Simulation summary

With DFT (r2SCAN), we obtain for yttrium-site carbon (C_{Y}) in yttrium aluminum garnet (Y3Al5O12) (remark: this charge state isn't settled) a Bader charge of the C atom (defect charge -4) of -0.98 e.